Calculations on TiCu3 (Pmmn) (-1.5% uniaxial strain along [100], other dimensions held) with r2SCAN yield a lowest optical-branch frequency at the BZ center (negative for an imaginary mode) of 119.8 1/cm.